formula & space group & case & method & average DOS within approximately ±0.2 eV of the Fermi level [states/eV per atom] & strain energy per atom [meV per atom] & average in-plane normal stress (+ tensile, − compressive) [GPa] \\
\hline
MnP-type NiSi & Pnma & +4.5% biaxial strain in the (001) plane & HSE & 0.187 & 41.10 & 10.14 \\